* In2GaPAs2 [No. 156]: DFT-PBEsol volume 26 Å³/atom
* PbCdSe2 [Cm]: HSE06@PBE calculated smallest direct gap 1.793 eV
* indium(III) sulfide [No. 166]: SevenNet-l3i5+D3(BJ) (machine-learned potential) shear modulus (Hill average) 17.84 GPa, Young's modulus (Hill average) 46.64 GPa, elastic constant C11 104.6 GPa, elastic constant C12 48.54 GPa, elastic constant C13 17.98 GPa, elastic constant C33 40.19 GPa
* Mo2S3Se [P3m1], -1% uniaxial strain along [0001]: PBE+D3(BJ) volume 18 Å³/atom